Relaxed structures from a DFT study of a Ga vacancy near the interface of SiO2 on GaN(1-100)

They can include metastable forms and reference structures, such as a clean host or a free molecule. Learned potentials proposed many of the starting structures, and made any amorphous part.

A periodic cell (Ga79H4N80O70Si35, charge +2, net moment 1 μB), relaxed in r2SCAN:
268
Lattice="12.7344 0 0 0 10.3688 0 -0.7418 0.9081 25.2844" pbc="T T T"
N 10.878 5.016 0.391
Ga 7.119 2.855 0.492
N 1.549 10.037 0.528
Ga 1.302 2.824 0.558
N 7.635 4.666 0.64
N 1.365 4.755 0.632
N 4.537 4.888 0.609
Ga 10.953 7.793 0.614
Ga 1.422 8.033 0.564
Ga 7.707 7.994 0.677
N 10.947 9.776 0.683
Ga 4.419 2.958 0.848
Ga 4.547 8.104 0.791
N 4.69 10.072 0.782
N 11.114 2.103 0.871
N 7.743 10.004 0.936
Ga 12.434 5.425 1.422
Ga 12.625 0.085 1.505
N 12.389 2.08 1.468
Ga 9.35 5.321 1.468
N 2.852 2.239 1.639
Ga 2.924 5.516 1.579
N 9.3 7.338 1.625
N 12.589 7.395 1.572
Ga 3.015 0.288 1.665
Ga 6.125 5.485 1.651
N 6.14 7.414 1.682
N 2.928 7.453 1.666
Ga 9.427 10.201 1.725
Ga 6.171 0.296 1.864
N 6.008 2.235 1.852
N 12.487 4.774 3.308
Ga 12.461 2.833 3.372
N 2.952 4.816 3.405
N 9.317 4.776 3.38
Ga 12.54 7.984 3.415
N 12.546 9.957 3.381
Ga 2.92 2.866 3.489
N 6.126 4.833 3.476
Ga 9.336 7.917 3.486
Ga 2.932 8.035 3.501
Ga 6.138 8.016 3.534
N 2.974 9.998 3.47
Ga 6.112 2.899 3.608
N 9.362 9.937 3.553
N 6.148 9.967 3.611
Ga 9.321 2.94 3.777
N 1.301 2.205 4.328
Ga 1.336 5.424 4.329
Ga 10.956 5.421 4.332
Ga 1.365 0.247 4.377
Ga 10.985 0.204 4.394
N 4.503 2.219 4.433
N 7.737 2.184 4.425
N 10.923 2.168 4.354
Ga 7.721 5.448 4.394
Ga 4.513 5.458 4.404
N 1.352 7.374 4.405
N 4.527 7.401 4.42
N 7.744 7.379 4.426
N 10.955 7.361 4.376
Ga 7.756 0.218 4.473
Ga 4.528 0.263 4.466
Ga 1.342 2.836 6.205
N 1.347 4.786 6.17
N 4.542 4.798 6.224
N 7.746 4.783 6.214
N 10.919 4.777 6.171
Ga 10.95 8.001 6.244
N 1.366 9.97 6.201
N 10.948 9.96 6.215
Ga 4.522 2.848 6.272
Ga 7.731 2.838 6.316
Ga 10.935 2.831 6.267
Ga 1.363 8.011 6.254
Ga 4.531 8.02 6.278
Ga 7.745 8.011 6.284
N 4.535 9.971 6.264
N 7.752 9.964 6.276
N 2.924 2.192 7.127
N 12.506 2.18 7.136
Ga 2.934 5.43 7.143
Ga 12.508 5.422 7.148
N 9.358 7.369 7.15
N 6.133 2.191 7.153
N 9.341 2.188 7.164
Ga 6.142 5.429 7.162
Ga 9.343 5.42 7.158
N -0.209 7.372 7.194
N 2.941 7.381 7.197
N 6.135 7.377 7.166
Ga -0.205 10.591 7.168
Ga 2.938 10.606 7.174
Ga 6.133 10.6 7.177
Ga 9.358 10.596 7.171
Ga -0.235 2.827 8.989
Ga 2.944 2.829 8.973
Ga 6.147 2.835 9.008
Ga 9.33 2.828 9.037
N -0.234 4.782 8.975
N 2.942 4.785 8.961
N 6.159 4.786 8.985
N 9.341 4.776 8.985
Ga 6.131 8.008 9.025
Ga 9.364 8.007 9.002
N -0.212 9.955 8.985
N 2.946 9.962 8.988
N 6.135 9.958 8.983
N 9.347 9.964 8.986
Ga -0.187 8.006 9.069
Ga 2.945 8.017 9.071
N 1.355 2.165 9.853
N 4.549 2.176 9.863
N 7.727 2.203 9.947
N 10.922 2.19 9.932
Ga 1.358 5.446 9.913
Ga 4.544 5.431 9.886
Ga 7.758 5.397 9.947
N 7.757 7.349 9.858
N 10.945 7.357 9.95
Ga 1.37 10.569 9.949
Ga 4.539 10.584 9.922
Ga 7.728 10.615 9.886
Ga 10.94 10.598 9.921
Ga 10.919 5.404 9.957
N 4.539 7.38 9.981
N 1.39 7.389 10.077
Ga 1.364 2.857 11.644
Ga 4.543 2.832 11.679
N 1.35 4.82 11.712
N 4.552 4.789 11.68
Ga 7.769 8.023 11.655
N 4.524 9.946 11.731
N 10.943 9.942 11.726
N 7.715 9.968 11.674
Ga 7.701 2.824 11.831
Ga 10.931 2.84 11.786
N 7.779 4.765 11.799
N 10.897 4.786 11.798
Ga 10.955 7.994 11.786
N 1.377 9.92 11.762
Ga 4.566 8.012 11.862
Ga 1.407 8.002 12.038
N 2.937 2.211 12.517
N -0.179 2.135 12.612
N 9.328 2.136 12.643
N 6.246 7.321 12.611
Ga 9.319 10.571 12.602
N 6.083 2.126 12.736
Ga 2.972 5.401 12.663
Ga 6.136 5.366 12.665
N 9.318 7.413 12.653
Ga -0.21 10.536 12.706
Ga 6.127 10.534 12.678
Ga 2.952 10.602 12.731
Ga -0.222 5.362 12.755
Ga 9.337 5.435 12.823
N -0.248 7.313 12.916
N 3.093 7.355 13.115
H 9.363 2.407 13.629
Si 0.016 2.753 14.248
Si 2.874 2.846 14.167
O 2.862 4.433 14.158
O 5.979 4.393 14.188
O 6.09 9.523 14.194
O 9.156 9.765 14.196
H 2.876 10.255 14.204
O -0.193 4.337 14.251
Si 6.372 7.951 14.265
Si 9.217 8.169 14.269
O -0.226 9.606 14.279
Si 5.742 2.823 14.353
Si 12.152 8.066 14.535
O 9.482 5.059 14.599
O 1.486 2.274 14.774
O 4.252 2.334 14.82
O 5.211 7.055 14.946
Si 3.635 7.466 14.907
O 7.829 7.583 14.895
O 10.606 7.746 14.953
O 11.607 1.947 15.057
O 6.634 2.147 15.485
O 3.699 8.906 15.693
O 0.174 7.371 15.772
O 2.865 6.43 15.871
Si 9.356 4.752 16.177
O 7.897 4.149 16.484
Si 11.367 2.344 16.606
O 10.4 3.606 16.639
Si 7.281 2.722 16.846
O 8.272 1.508 17.16
O 0.062 2.757 17.224
O 9.556 5.928 17.274
Si 3.918 9.166 17.298
Si 0.119 7.57 17.396
O 10.8 1.095 17.456
Si 2.81 6.411 17.505
O 0.422 9.15 17.594
O 2.821 10.302 17.669
O 1.268 6.574 17.961
O 3.638 7.72 17.988
O 5.32 9.615 18.01
O 6.368 2.999 18.139
Si 9.378 1.122 18.231
O 3.47 5.107 18.195
O 11.508 7.254 18.212
Si 1.45 10.008 18.483
Si 10.127 6.542 18.652
Si 0.449 2.537 18.775
O 9.065 10.064 18.844
O 0.809 0.992 19.038
O 1.669 3.481 19.109
Si 3.14 3.999 19.338
O 9.022 7.552 19.255
O 9.408 2.279 19.375
O 4.167 2.762 19.354
Si 5.75 2.539 19.544
Si 5.674 9.828 19.604
O 11.963 3.009 19.709
O 1.839 9.058 19.714
O 6.074 1.002 19.855
O 10.408 5.55 19.934
Si 8.608 8.955 19.904
O 6.989 8.99 20.089
Si 10.644 2.435 20.414
O 4.362 9.514 20.532
O 6.331 3.372 20.829
O 3.199 4.596 20.839
O 3.318 7.17 20.802
Si 2.96 8.731 20.799
O 11.009 0.94 20.887
O 8.164 5.248 21.241
O 5.504 5.822 21.299
O 9.457 9.218 21.296
Si 9.783 5.064 21.352
Si 3.886 5.867 21.503
O 10.167 3.488 21.554
Si 6.678 4.742 21.593
O -0.622 9.012 21.78
Si 10.806 9.99 21.784
O 2.162 9.029 22.174
O 10.342 5.825 22.703
Si 0.671 9.243 22.76
O 0.541 10.85 23.05
O 3.439 5.84 23.086
O 6.665 4.654 23.261
O 10.768 10.675 23.279
O 2.804 1.193 23.804
O 5.639 0.924 23.897
O 8.239 6.715 23.884
O 8.419 11.084 23.884
Si 9.867 6.594 24.061
O 5.592 6.9 24.074
O 0.552 8.395 24.136
Si 1.21 1.34 24.19
Si 6.884 5.968 24.191
O 10.361 8.125 24.18
O 0.805 2.884 24.276
Si 4.002 6.683 24.325
Si 9.94 1.03 24.39
H 6.991 8.843 24.441
Si 4.208 1.439 24.511
O 3.454 8.165 24.514
Si 7.079 1.221 24.607
O 4.462 3.051 24.671
O 10.475 2.592 24.806
O 7.5 2.744 24.909
H 0.638 6.024 24.956

A periodic cell (Ga79H4N80O70Si35, charge +3), relaxed in r2SCAN:
268
Lattice="12.7344 0 0 0 10.3688 0 -0.7418 0.9081 25.2844" pbc="T T T"
N 10.881 5.048 0.409
Ga 1.392 2.895 0.473
Ga 7.115 2.867 0.474
Ga 1.504 7.987 0.505
N 1.546 10.036 0.502
N 7.635 4.676 0.641
N 1.38 4.819 0.614
N 4.544 4.897 0.611
Ga 10.897 7.728 0.576
N 10.889 9.731 0.639
Ga 7.692 7.987 0.657
Ga 4.566 8.12 0.787
N 4.683 10.09 0.77
N 11.312 1.922 0.9
Ga 4.44 2.971 0.855
N 7.726 9.992 0.913
N 12.357 2.374 1.375
Ga 12.443 5.465 1.423
Ga 9.334 5.322 1.482
Ga 12.614 9.981 1.477
N 2.848 2.263 1.617
Ga 2.953 5.531 1.592
N 9.283 7.338 1.63
N 12.593 7.509 1.555
Ga 3.006 0.308 1.653
Ga 6.129 5.493 1.655
N 6.143 7.422 1.68
N 2.947 7.465 1.669
Ga 9.393 10.151 1.721
N 6.014 2.245 1.849
Ga 6.167 0.306 1.857
N 12.494 4.829 3.307
Ga 12.459 2.903 3.441
N 2.954 4.83 3.405
N 9.314 4.787 3.388
N 12.534 9.967 3.375
Ga 2.92 2.883 3.485
N 6.124 4.842 3.477
Ga 9.325 7.921 3.498
Ga 6.136 8.028 3.536
Ga 12.536 7.966 3.468
Ga 2.938 8.058 3.506
N 9.354 9.943 3.548
N 2.965 10.02 3.455
Ga 6.11 2.909 3.609
N 6.143 9.978 3.602
Ga 9.304 2.956 3.802
N 1.297 2.225 4.319
N 10.92 2.184 4.339
Ga 1.355 5.445 4.348
Ga 10.942 5.437 4.35
Ga 10.969 0.22 4.392
Ga 1.363 0.267 4.372
N 4.496 2.231 4.425
N 7.727 2.19 4.431
Ga 4.518 5.471 4.413
Ga 7.712 5.458 4.408
N 1.363 7.39 4.412
N 4.525 7.414 4.417
N 7.737 7.389 4.43
N 10.944 7.371 4.385
Ga 7.745 0.227 4.479
Ga 4.525 0.276 4.465
Ga 1.343 2.849 6.222
N 1.346 4.797 6.172
N 4.54 4.808 6.225
N 7.742 4.791 6.218
N 10.917 4.785 6.174
N 1.359 9.986 6.189
N 10.944 9.975 6.207
Ga 7.722 2.847 6.33
Ga 10.929 2.842 6.288
Ga 4.519 2.858 6.275
Ga 1.365 8.028 6.272
Ga 4.53 8.03 6.285
Ga 7.739 8.02 6.296
Ga 10.944 8.017 6.264
N 4.53 9.982 6.258
N 7.747 9.972 6.275
N 2.923 2.2 7.126
N 12.504 2.189 7.133
N 6.125 2.198 7.154
N 9.335 2.196 7.164
Ga 2.935 5.441 7.155
Ga 6.138 5.438 7.173
Ga 9.337 5.429 7.171
Ga 12.507 5.434 7.158
N -0.211 7.384 7.194
N 2.94 7.391 7.198
N 6.13 7.385 7.168
N 9.353 7.378 7.153
Ga -0.209 10.601 7.173
Ga 2.935 10.615 7.178
Ga 6.127 10.608 7.184
Ga 9.351 10.604 7.178
Ga -0.238 2.834 8.999
Ga 2.942 2.835 8.982
Ga 6.142 2.841 9.018
Ga 9.325 2.834 9.049
N -0.237 4.789 8.976
N 2.939 4.791 8.963
N 6.156 4.79 8.988
N 9.338 4.781 8.988
Ga 6.127 8.013 9.035
Ga 9.36 8.013 9.015
N -0.216 9.961 8.983
N 2.942 9.969 8.986
N 6.13 9.963 8.983
N 9.344 9.969 8.986
Ga -0.189 8.014 9.081
Ga 2.943 8.024 9.082
N 1.352 2.17 9.852
N 4.545 2.179 9.865
N 7.723 2.207 9.949
N 10.919 2.194 9.932
Ga 4.542 5.435 9.896
Ga 1.356 5.451 9.921
N 7.753 7.353 9.861
Ga 4.535 10.588 9.929
Ga 7.723 10.619 9.893
Ga 10.937 10.603 9.928
Ga 7.754 5.402 9.958
Ga 10.916 5.409 9.966
N 4.536 7.384 9.984
N 10.943 7.362 9.952
Ga 1.367 10.574 9.956
N 1.387 7.394 10.078
Ga 1.361 2.86 11.649
Ga 4.54 2.833 11.688
N 1.347 4.821 11.714
N 4.55 4.79 11.684
Ga 7.766 8.025 11.664
N 4.52 9.948 11.734
N 10.94 9.944 11.728
N 7.712 9.97 11.677
Ga 7.696 2.826 11.841
Ga 10.928 2.842 11.793
N 7.775 4.767 11.803
N 10.894 4.788 11.8
Ga 10.953 7.996 11.796
N 1.373 9.922 11.764
Ga 4.563 8.014 11.872
Ga 1.405 8.005 12.051
N 2.933 2.211 12.519
N -0.181 2.136 12.611
N 9.326 2.138 12.645
N 6.242 7.322 12.614
Ga 9.316 10.573 12.609
N 6.08 2.126 12.741
Ga 2.969 5.401 12.668
Ga 6.133 5.368 12.675
N 9.316 7.414 12.657
Ga -0.213 10.537 12.714
Ga 6.124 10.535 12.685
Ga 2.948 10.604 12.737
Ga -0.225 5.364 12.762
Ga 9.334 5.436 12.829
N -0.251 7.314 12.92
N 3.089 7.354 13.118
H 9.362 2.409 13.631
Si 2.869 2.846 14.171
O 2.856 4.433 14.161
O 5.977 4.391 14.194
O 6.085 9.522 14.198
O 9.152 9.765 14.2
H 2.872 10.251 14.207
Si 0.013 2.752 14.25
O -0.197 4.335 14.254
Si 6.369 7.95 14.271
Si 9.214 8.17 14.275
O -0.225 9.604 14.283
Si 5.737 2.821 14.361
Si 12.15 8.065 14.543
O 9.484 5.047 14.598
O 1.481 2.27 14.774
O 4.246 2.332 14.822
O 5.208 7.051 14.946
Si 3.632 7.461 14.912
O 7.826 7.581 14.899
O 10.603 7.745 14.957
O 11.603 1.941 15.051
O 6.623 2.141 15.494
O 3.694 8.903 15.692
O 0.17 7.365 15.779
O 2.865 6.424 15.877
Si 9.356 4.737 16.175
O 7.898 4.136 16.483
Si 11.367 2.331 16.603
O 10.398 3.591 16.642
Si 7.281 2.712 16.851
O 8.266 1.49 17.158
O 0.063 2.744 17.221
O 9.56 5.914 17.271
Si 3.915 9.164 17.295
O 10.801 1.079 17.45
Si 0.117 7.56 17.403
Si 2.811 6.407 17.511
O 0.412 9.142 17.603
O 2.817 10.297 17.67
O 1.27 6.57 17.968
O 3.638 7.719 17.992
O 5.32 9.614 18.002
Si 9.377 1.099 18.219
O 6.381 2.995 18.154
O 3.473 5.106 18.208
O 11.509 7.236 18.226
Si 1.446 10.002 18.481
Si 10.127 6.52 18.651
Si 0.45 2.53 18.771
O 9.077 10.035 18.829
O 0.809 0.987 19.044
O 1.666 3.478 19.112
Si 3.14 3.988 19.338
O 9.017 7.521 19.259
O 9.405 2.248 19.374
O 4.166 2.751 19.351
Si 5.748 2.526 19.547
Si 5.679 9.818 19.593
O 11.961 3 19.705
O 1.836 9.054 19.717
O 6.075 0.99 19.86
O 10.399 5.521 19.935
Si 8.608 8.932 19.888
O 6.992 8.977 20.079
Si 10.646 2.413 20.401
O 4.372 9.495 20.527
O 6.316 3.353 20.849
O 3.205 4.575 20.848
O 3.315 7.152 20.797
Si 2.971 8.717 20.782
O 11.025 0.922 20.882
Si 9.779 5.027 21.347
O 8.16 5.22 21.268
O 5.505 5.813 21.322
O 9.461 9.195 21.282
Si 3.884 5.854 21.502
O 10.163 3.452 21.556
Si 6.669 4.72 21.604
O -0.611 8.988 21.752
Si 10.814 9.961 21.75
O 2.182 9.019 22.169
O 10.347 5.776 22.711
Si 0.683 9.223 22.722
O 0.543 10.828 23.033
O 3.434 5.842 23.091
O 6.655 4.639 23.285
O 10.777 10.629 23.264
O 2.805 1.209 23.794
O 8.418 11.126 23.843
O 5.649 0.961 23.887
O 8.243 6.702 23.883
Si 9.869 6.572 24.042
O 5.593 6.913 24.076
O 10.376 8.1 24.146
O 0.551 8.363 24.098
Si 1.208 1.342 24.152
O 0.799 2.885 24.233
Si 6.88 5.97 24.188
Si 9.942 1.001 24.348
Si 4.002 6.691 24.319
H 7.029 8.837 24.422
Si 4.211 1.459 24.499
O 3.445 8.17 24.521
Si 7.087 1.242 24.6
O 4.47 3.07 24.668
O 10.606 2.544 24.799
H 0.654 6.117 24.947
O 7.55 2.746 24.968

A periodic cell (Ga79H4N80O70Si35, charge +1), relaxed in r2SCAN:
268
Lattice="12.7344 0 0 0 10.3688 0 -0.7418 0.9081 25.2844" pbc="T T T"
N 10.933 4.958 0.412
Ga 1.556 2.84 0.516
N 1.531 10.028 0.544
N 1.409 4.749 0.636
N 4.588 4.856 0.64
Ga 10.908 7.89 0.646
Ga 1.439 8.017 0.575
N 11.298 2.315 0.721
Ga 7.752 8.026 0.667
N 10.848 9.899 0.727
Ga 4.657 2.917 0.825
N 7.752 4.574 0.756
Ga 4.589 8.068 0.794
N 4.675 10.032 0.796
N 7.738 10.021 0.91
Ga 7.882 2.706 1.231
N 12.393 2.147 1.383
Ga 12.468 5.444 1.43
Ga 9.392 5.37 1.516
Ga 12.596 10.412 1.47
Ga 2.991 5.488 1.592
N 9.323 7.344 1.635
N 12.575 7.427 1.559
Ga 3.034 0.284 1.669
N 2.98 2.239 1.651
Ga 6.207 5.433 1.657
N 2.948 7.428 1.656
N 6.188 7.383 1.679
Ga 9.322 0.214 1.804
Ga 6.166 0.275 1.854
N 6.12 2.204 1.871
N 12.5 4.798 3.31
Ga 9.262 2.773 3.42
Ga 12.444 2.871 3.404
N 9.341 4.75 3.393
N 2.962 4.815 3.42
Ga 12.531 7.994 3.416
N 12.536 9.987 3.357
Ga 2.94 2.866 3.484
N 6.141 4.801 3.498
Ga 2.945 8.027 3.492
Ga 6.162 7.992 3.527
Ga 9.334 7.96 3.471
N 2.967 9.989 3.471
Ga 6.109 2.855 3.646
N 6.145 9.942 3.613
N 9.338 9.93 3.569
N 1.299 2.213 4.309
N 10.893 2.18 4.314
Ga 1.346 5.433 4.328
Ga 10.924 5.408 4.329
Ga 10.96 0.223 4.384
Ga 1.361 0.255 4.361
Ga 4.54 5.446 4.404
Ga 7.766 5.406 4.39
N 1.354 7.385 4.395
N 4.535 7.39 4.416
N 7.76 7.355 4.427
N 10.955 7.366 4.371
Ga 4.532 0.245 4.461
Ga 7.74 0.23 4.493
N 4.486 2.199 4.456
N 7.727 2.18 4.485
Ga 1.334 2.838 6.194
Ga 10.9 2.83 6.201
N 1.349 4.79 6.169
N 4.544 4.793 6.233
N 7.75 4.784 6.232
N 10.924 4.781 6.175
Ga 1.362 8.017 6.245
Ga 10.948 8.003 6.229
N 1.358 9.977 6.19
N 10.945 9.963 6.209
Ga 4.525 2.842 6.281
Ga 7.745 2.835 6.295
Ga 4.536 8.015 6.269
Ga 7.747 7.999 6.271
N 7.744 9.95 6.294
N 4.531 9.966 6.269
N 2.913 2.193 7.127
N 12.487 2.191 7.113
Ga 2.935 5.43 7.136
Ga 12.503 5.423 7.138
N 6.134 2.192 7.166
N 9.345 2.185 7.171
Ga 6.151 5.424 7.156
Ga 9.347 5.418 7.154
N -0.208 7.376 7.189
N 2.938 7.383 7.191
N 6.134 7.373 7.167
N 9.363 7.369 7.151
Ga 2.933 10.607 7.162
Ga 6.132 10.603 7.176
Ga 9.353 10.598 7.163
Ga 12.519 10.603 7.153
Ga -0.244 2.831 8.964
Ga 2.936 2.832 8.964
Ga 6.146 2.836 9.001
Ga 9.333 2.829 9.022
N -0.235 4.787 8.974
N 2.938 4.789 8.961
N 6.157 4.788 8.99
N 9.344 4.778 8.989
Ga 6.129 8.009 9.014
Ga 9.363 8.01 8.991
N -0.216 9.961 8.977
N 2.94 9.965 8.983
N 6.129 9.959 8.988
N 9.345 9.965 8.986
Ga -0.19 8.011 9.055
Ga 2.942 8.019 9.059
N 1.345 2.172 9.849
N 4.541 2.179 9.858
N 7.729 2.205 9.944
N 10.923 2.194 9.933
Ga 1.355 5.448 9.907
Ga 4.542 5.434 9.877
Ga 7.758 5.399 9.939
N 7.756 7.352 9.856
N 10.945 7.361 9.947
Ga 1.364 10.575 9.937
Ga 4.533 10.587 9.913
Ga 7.726 10.617 9.877
Ga 10.937 10.603 9.911
Ga 10.919 5.406 9.952
N 4.534 7.383 9.978
N 1.387 7.393 10.073
Ga 1.359 2.861 11.637
Ga 7.765 8.026 11.647
Ga 4.536 2.837 11.665
N 1.347 4.825 11.712
N 4.548 4.795 11.676
N 10.939 9.947 11.721
N 4.516 9.95 11.727
N 7.712 9.971 11.67
Ga 7.702 2.828 11.815
Ga 10.931 2.843 11.78
N 7.779 4.77 11.796
N 10.896 4.79 11.802
Ga 10.95 7.998 11.776
N 1.372 9.926 11.756
Ga 4.561 8.016 11.852
Ga 1.401 8.007 12.023
N 2.934 2.217 12.517
N -0.179 2.141 12.619
N 9.327 2.14 12.639
N 6.241 7.326 12.607
N 9.314 7.417 12.65
Ga 9.315 10.576 12.594
N 6.078 2.131 12.714
Ga 2.97 5.405 12.657
Ga 6.135 5.37 12.654
Ga -0.214 10.541 12.697
Ga 6.123 10.537 12.665
Ga 2.947 10.606 12.724
Ga -0.224 5.366 12.753
Ga 9.333 5.436 12.821
N -0.252 7.319 12.911
N 3.088 7.36 13.112
H 9.355 2.412 13.625
Si 2.884 2.852 14.165
O 2.876 4.439 14.157
O 5.984 4.397 14.181
O 6.083 9.53 14.187
O 9.155 9.771 14.191
H 2.866 10.265 14.198
Si 0.023 2.759 14.253
Si 5.753 2.824 14.327
O -0.192 4.343 14.255
Si 6.365 7.957 14.257
Si 9.212 8.175 14.261
O -0.236 9.615 14.274
Si 12.145 8.073 14.523
O 9.461 5.059 14.603
O 1.496 2.288 14.783
O 4.267 2.339 14.815
O 5.205 7.065 14.945
Si 3.627 7.471 14.9
O 7.822 7.593 14.891
O 10.599 7.75 14.948
O 11.626 1.95 15.075
O 6.684 2.139 15.423
O 3.687 8.911 15.69
O 0.168 7.384 15.764
O 2.854 6.437 15.867
Si 9.344 4.75 16.181
O 7.89 4.143 16.507
Si 11.367 2.348 16.62
O 10.391 3.604 16.637
Si 7.27 2.705 16.816
O 8.261 1.502 17.17
O 0.05 2.77 17.26
O 9.552 5.926 17.277
Si 3.902 9.172 17.294
Si 0.102 7.592 17.386
O 10.79 1.1 17.467
Si 2.791 6.419 17.5
O 0.402 9.172 17.582
O 2.804 10.308 17.66
O 6.275 2.947 18.048
O 1.249 6.595 17.954
O 3.628 7.722 17.982
O 5.297 9.63 18.01
Si 9.368 1.125 18.242
O 3.433 5.108 18.191
O 11.486 7.285 18.196
Si 1.438 10.012 18.48
Si 10.118 6.557 18.651
Si 0.434 2.54 18.811
O 9.058 10.069 18.861
O 0.81 0.995 19.056
O 1.638 3.5 19.158
O 8.997 7.558 19.242
O 9.395 2.282 19.385
O 4.134 2.772 19.357
Si 3.118 4.016 19.356
Si 5.724 2.555 19.503
Si 5.641 9.849 19.607
O 1.824 9.041 19.693
O 11.944 2.979 19.751
O 6.046 1.023 19.854
O 10.432 5.581 19.936
Si 8.575 8.954 19.906
O 6.955 9.001 20.076
Si 10.61 2.436 20.45
O 4.324 9.538 20.529
O 6.364 3.441 20.71
O 3.206 4.624 20.845
O 3.309 7.186 20.826
Si 2.929 8.738 20.806
O 10.938 0.949 20.969
O 8.18 5.308 21.21
O 5.518 5.863 21.259
O 9.401 9.201 21.309
Si 9.79 5.104 21.354
Si 3.91 5.887 21.515
O 10.142 3.519 21.561
Si 6.693 4.778 21.55
O 12.042 8.99 21.798
Si 10.738 9.971 21.829
O 2.092 9.037 22.155
O 10.38 5.851 22.703
Si 0.611 9.233 22.766
O 3.497 5.836 23.098
O 0.429 10.837 23.063
O 6.662 4.584 23.177
O 10.673 10.594 23.346
O 2.746 0.912 23.798
O 5.58 0.909 23.895
O 8.361 0.9 23.86
O 8.253 6.533 23.936
Si 9.87 6.556 24.091
O 0.535 8.384 24.143
Si 1.198 1.267 24.191
O 5.678 6.756 24.196
O 10.292 8.104 24.247
O 0.867 2.836 24.265
Si 6.92 5.737 24.282
Si 9.878 1.074 24.4
Si 4.077 6.629 24.366
H 7.062 8.802 24.432
Si 4.12 1.369 24.49
O 3.541 8.123 24.507
Si 6.99 1.327 24.611
O 4.115 2.963 24.553
O 10.599 2.605 24.734
O 7.258 2.868 24.894
H 0.673 6.032 24.964
